Calculated properties

* AlCuIn₄Te₈ (space group P-42m): GW (G0W0@PBEsol) calculated direct gap E_g,dir 0.824 eV